First-principles data

triclinic C10H22MnN4O16P4 in P-1, #2 (under an applied pressure of 5 GPa) was studied in HSE06, where its theoretical band gap equals 4.52 eV.
Within r²SCAN, Ba3SiAlSn2 in Imm2 is found to have a theoretical band gap of 0.00 eV.
HfTiAg in I4mm was studied in LDA, where its heat of formation equals -0.11 eV/atom.
Within r²SCAN, Li10Zn4O9 in P42/nmc (+0.5% biaxial strain in the (001) plane) is found to have a cell volume per atom of 9.5 A^3/atom.
orthorhombic ordered Ba0.75Ca0.25O in Cmmm, #65 was studied in PBEsol, where its directionally averaged hole effective mass (harmonic mean) equals 0.900 m0.
trigonal Nb2Sn3Te10 in P-3m1, #164 was studied in LDA, where its N(E) within ~0.4 eV of EF equals 0.625 states/eV per atom.
Within rVV10, C7H3F2P in P21/m is found to have an incompressibility of 10 GPa.
cubic Si3Y in Pm-3m, #221 was studied in MACE-MPA-0 (machine-learned potential), where its cell volume per atom equals 18.0 A^3/atom.
Within HSE06+D3(BJ), monoclinic C4H4I2HgN2 in C2/c, #15 is found to have a theoretical Eg (direct) of 2.474 eV.
Within HSE06, RaN2 in C2/c (-1.5% biaxial strain in the (010) plane) is found to have a N(E) within ~0.2 eV of EF of 0.306 states/eV per atom.
Within LDA, orthorhombic AsB4P3 in Amm2, #38 is found to have a directionally averaged hole effective mass (harmonic mean) of 0.275 m0.
Within PBEsol, tetragonal GeNiPd in P4/nmm, #129 is found to have a cell volume per atom of 13.3 A^3/atom.
trigonal CaO6SeZr in P312, #149 was studied in M06, where its theoretical Eg (direct) equals 4.890 eV.
Within HSE06+D3(BJ), C18H14O2S2 in P-1 is found to have a theoretical Eg (direct) of 1.778 eV and a directionally averaged hole effective mass (harmonic mean) of 1.683 m0.
cubic GaMn3 in Fm-3m, #225 was studied in PBEsol (remark: not the ground state), where its cell volume per atom equals 11.3 A^3/atom.
tetragonal Al5Cu3NiRh in P4mm, #99 ((100) biaxial strain, ε = +2%) was studied in SevenNet-0 (machine-learned potential), where its strain energy equals 1.331 meV atom⁻¹ and its average in-plane normal stress (+ tensile, − compressive) equals 0.317 GPa.
Within r²SCAN, orthorhombic AlRuTi in Amm2, #38 (uniaxially strained by +3% along [001], zero transverse strain) is found to have a N(E) within ~0.4 eV of EF of 0.918 states/eV per atom, a strain energy of 9.968 meV atom⁻¹ and a stress along the uniaxial loading direction (positive for tension) of 7.202 GPa.
Within HSEsol, D022 Al3Ta is found to have a theoretical band gap of 0.00 eV. As measured, Al3Ta (I4/mmm) has a band gap of 0 eV (metallic, no gap).
RhPt5Cu4 in P4/mmm was studied in HISS, where its theoretical band gap equals 0.00 eV.
tetragonal rutile O2V (uniaxial strain ε = +1.2% along [110]) was studied in r²SCAN, where its average lateral strain equals -0.164 %.
cubic Ag3HfNaTe4 in P-43m, #215 was studied in HSE06, where its theoretical band gap equals 2.56 eV.
tetragonal B2O7SiSr2 in P-421m, #113 was studied in r²SCAN, where its effective mass of electrons equals 0.57 m0.
Within PET-OMat-S (machine-learned potential), Au2Ni2In2BiSb in Pm is found to have a heat of formation of -0.12 eV/atom.
Within PBEsol+DMFT, tetragonal AgAu3Co3 in I4mm, #107 is found to have a max. long-lived d moment (PM state) of 1.275 μ_B, a largest instantaneous d-shell magnetic moment of 1.754 μ_B and a quasi-particle mass in units of the bare band mass of 3.975.
Within r²SCAN, monoclinic GeO5Sc2 in C2/c, #15 (uniaxial strain ε = -1% along [010]) (remark: without LO-TO splitting) is found to have an ω_max(Γ) of 855 cm^-1.
Within PBEsol, rhombohedral Rb3SeTe3V in R3m, #160 (remark: doubtful) is found to have a static dielectric constant κ of 10.3.
Within mBEEF, cubic LaMn2 in Fd-3m, #227 (in the LaAl2 lattice) is found to have a theoretical band gap of 0.00 eV.
tetragonal Al8Cu in I4/mmm, #139 was studied in r²SCAN, where its cell volume per atom equals 15.4 A^3/atom.
Within PBEsol, trigonal C3MoTaTi in P3m1, #156 (under an applied pressure of 8 GPa) is found to have a cell volume per atom of 10.1 A^3/atom.
Within LDA, monoclinic Ba2InSn in Cm, #8 (uniaxially strained by -4.5% along [100], zero transverse strain) is found to have a N(E) within ~0.2 eV of EF of 0.717 states/eV per atom and a mean carrier speed at the Fermi energy of 3.466 10⁵ m/s.
Within r²SCAN, CdZnGe2As4 in I-4 is found to have a cell volume per atom of 23.9 A^3/atom.
Within PBEsol, cubic Al2LaY in Fm-3m, #225 is found to have a cell volume per atom of 24.5 A^3/atom.